Computed values

spinel Ni2GeO4; r2SCAN+U, averaged at 300 K; average hole effective mass: 2.88 m_0
thallium scandium gallium oxide (TlScGa2O6) in Cm, #8; a calculation of effective masses (r2SCAN on HSE06's structure, without spin-orbit coupling); average hole effective mass: 3.27 m_0; electron density-of-states effective mass: 0.31 m_0; lightest principal electron mass: 0.29 m_0; electron effective mass in the heaviest direction: 0.34 m_0; splitting between the lowest and next conduction bands at the conduction band minimum: 2.77 eV; hole density-of-states effective mass: 6.58 m_0
lanthanum copper selenide (LaCu3Se3) in P-31m, #162; a calculation of effective masses (r2SCAN on HSE06's structure, without spin-orbit coupling); average hole effective mass: 0.68 m_0; electron density-of-states effective mass: 2.43 m_0; lightest principal electron mass: 0.96 m_0; electron effective mass in the heaviest direction: 1.26 m_0; splitting between the lowest and next conduction bands at the conduction band minimum: 0.32 eV; hole density-of-states effective mass: 1.28 m_0
calcium zinc tungsten oxide (Ca2ZnWO6) in P2_1/c, #14; r2SCAN, averaged at 300 K; average hole effective mass: 2.24 m_0
Mg4ScPS4 in Cmmm, #65; a calculation of effective masses (r2SCAN on HSE06's structure, without spin-orbit coupling); average hole effective mass: 0.29 m_0; electron density-of-states effective mass: 0.67 m_0; lightest principal electron mass: 0.14 m_0; splitting between the lowest and next conduction bands at the conduction band minimum: 0.97 eV; hole density-of-states effective mass: 0.51 m_0; hole effective mass in the lightest direction: 0.17 m_0
lanthanum silver oxide (LaAgO2) in I4_1/amd, #141; r2SCAN, averaged at 300 K; average hole effective mass: 2.36 m_0
Tl3Cu3Ta2S8 in C2; r2SCAN, averaged at 300 K; average hole effective mass: 2.31 m_0
titanium tin oxide (Ti2SnO5) in Pmmn, #59; r2SCAN, averaged at 300 K; average hole effective mass: 1.42 m_0
yttrium indium selenide (YInSe2) in R-3m, #166; r2SCAN+rVV10, averaged at 300 K; average hole effective mass: 0.23 m_0
Cd5Te4I2 in P-4m2, #115; r2SCAN, averaged at 300 K; average hole effective mass: 0.83 m_0
zirconium iodide (ZrI2) in R3m, #160; r2SCAN+rVV10, averaged at 300 K; average hole effective mass: 0.616 m_0
LiBO2 in I-42d, #122; r2SCAN, averaged at 300 K; average hole effective mass: 1.85 m_0